Calculated properties

* (230)-oriented BeZnGe2N4 surface (Pc): DFT-r2SCAN (remark: may be polar) surface energy 2.12 J/m²
* (103)-oriented Zn2MnCa2As2O2 surface (I4/mmm): DFT-r2SCAN surface energy 0.71 J/m²
* (110)-oriented In5NaS8 surface (F-43m): r²SCAN+rVV10 surface energy 0.54 J/m²
* (100)-oriented In4NiCa surface (Cmcm), no spin: DFT-PBEsol surface energy 0.92 J/m²